Calculated properties

r2SCAN gives HfTa3V8 (P3m1) a compression modulus of 194 GPa.

r2SCAN predicts that Sc3TiRh4 (P4/mmm) has a Vzz(Ti) of 0.60 ×10²¹ V/m², an EFG asymmetry (Ti) of 0.00, an abs(CQ) for Ti of 3.57 MHz and a highest pure quadrupole resonance frequency of titanium of 0.765 MHz.